monoclinic Eu₂Ni₂Al₃ (space group C2/m, #12) by r²SCAN -> plasma energy ħω_p 3.52 eV, RMS Fermi velocity 3.51 ×10⁵ m/s, ρλ 15.9 ×10⁻¹⁶ Ω m², ħω_p,min 2.90 eV, maximum plasma energy ħω_p 4.45 eV, resistivity × MFP along the best axis 10.9 ×10⁻¹⁶ Ω m²
tetragonal ZrPd₉Ga₂ (space group P4/mmm, #123) by r²SCAN -> 400–700 nm absorption cross section per volume of a sphere in water in the small-particle limit 12 μm²/μm³, 700–1350 nm absorption cross section per volume of a sphere in water in the small-particle limit 3.8 μm²/μm³
D03 LaMg₃ by r²SCAN -> 11 component of the elastic stiffness tensor in Voigt notation 63.6 GPa, 12 component of the elastic stiffness tensor in Voigt notation 26.0 GPa, 44 component of the elastic stiffness tensor in Voigt notation 38.8 GPa
monoclinic NaTl₂ScCl₆ (space group P2₁/c, #14) by r2SCAN with spin–orbit coupling -> VB spin splitting 0.00 meV, spin-splitting parameter α of the valence band 0.00 eV Å, CB spin splitting 0.00 meV, spin-splitting coefficient αCB 0.00 eV Å